DFT results

Y3Pd2Sn7 intermetallic (R-3m, rhombohedral) by DFT (r2SCAN) → ΔEf -0.34 eV atom⁻¹
CS2 (Pbcn) by DFT (PBEsol) (remark: doubtful: it includes the strain energy of another functional's geometry) → ΔEf 0.37 eV atom⁻¹
O6SrTeZr (P312, trigonal) by DFT-LDA (remark: doubtful: it includes the strain energy of another functional's geometry) → ΔEf -2.60 eV atom⁻¹
HISTi (R3m, rhombohedral) by rVV10 → ΔEf -0.89 eV atom⁻¹
FeCo4Pt intermetallic (P6/mmm, hexagonal) by hybrid DFT (HSE06) (remark: doubtful: it includes the strain energy of another functional's geometry) → ΔEf -0.25 eV atom⁻¹
FKO3SiSr (P-6m2, hexagonal) by DFT (PBEsol) → ΔEf -2.68 eV atom⁻¹
PbHg5Se6 (lead mercury selenide) (C2/m, monoclinic) by DFT (r2SCAN) → ΔEf -0.21 eV atom⁻¹
Pb2Zn2STe3 (R3m) by PET-OMAD-S (machine-learned potential) → ΔEf -0.25 eV atom⁻¹
Hf4TiS5Se5 (P3m1) by SevenNet-0+D3(BJ) (machine-learned potential) → ΔEf -1.47 eV atom⁻¹
K2NbBr4I2 (I4/mmm) by PET-OMat-S (machine-learned potential) → ΔEf -1.28 eV atom⁻¹
Zn2PbAs3 (zinc lead arsenide) (Cm, monoclinic) by DFT (PBEsol) (remark: doubtful: it relaxed to a cell whose proportions differ from the given one's by over 8%) → ΔEf 0.03 eV atom⁻¹
BN2Sc (C2/m, monoclinic) by DFT-LDA (remark: doubtful: it includes the strain energy of another functional's geometry) → ΔEf -1.49 eV atom⁻¹
3R-NbS2 (R3m, rhombohedral) by r2SCAN+D3(BJ) → ΔEf -1.28 eV atom⁻¹; vs measured: NbS2 (phase not stated): formation enthalpy -356 kJ/mol (298.15 K)
UGe2 (uranium germanide) (Cmmm, orthorhombic) by DFT (r2SCAN) (remark: doubtful: it includes the strain energy of another functional's geometry) → ΔEf -0.34 eV atom⁻¹; vs measured: formation enthalpy -20.9 kcal/mol (298 K)
LaTlS2 (Imma) by hybrid DFT (HSE06) (remark: doubtful: it includes the strain energy of another functional's geometry) → ΔEf -1.55 eV atom⁻¹
CNTi4 (Cmmm, orthorhombic) by DFT (r2SCAN) → ΔEf -1.14 eV atom⁻¹